Calculated properties

Task: estimate the r2SCAN+rVV10 result for the In(001)–WSe2 monolayer interface.
Answer: unrelaxed work of separation W_sep 0.375 J/m2, monolayer–substrate separation 3.36 Å, contact work function 4.05 eV and VL shift on addition of the two-dimensional layer 0.113 eV

Task: estimate the HSE06+SOC result for the junction between In0.4375Al0.5625As0.4375P0.5625 and InP, coherently strained to (110)-oriented GaP0.25Sb0.75.
Answer: ΔEc (second layer relative to the first layer) -0.340 eV, ΔEv (first layer relative to the second layer) 0.0786 eV, theoretical Eg(first layer) 1.51 eV and theoretical Eg(second layer) 1.25 eV